DFT results

Task: estimate the r²SCAN result for S substituting for Al at the (211) twin boundary in θ-CuAl2 (one solute atom per 0.74 nm²) (remark: not checked against measurements; the solute relaxes over 1 Å off that site).
Answer: segregation energy from a substitutional site in bulk CuAl2 (negative if bound) (most stable site) -0.37 eV

Q: What does r²SCAN give for Mn substituting for Cu at the coincidence interface of Al-terminated θ-CuAl2(001) with O-terminated α-quartz SiO2(0001) (substituting for Cu 2.1 Å from the interface plane, one solute atom per 1.08 nm², matched at 3:5 surface cells, rotated by 15°, SiO2 strained by 3.5% and -0.4%) (remark: not checked against measurements; an idealized interface, with no sites tried inside the SiO2; the partner has distorted)?
A: The segregation energy from a substitutional site in bulk CuAl2 (negative if bound) is -0.04 eV.